CrFO$_{4}$S [No. 15]
functional: HSE06 with independent particles
constringence from HSE06 hybrid-functional bands: 44.8
HSE06 high-frequency dielectric constant in the independent-particle approximation: 2.84
HSE06 absorption coefficient at 193 nm: 22.90 per μm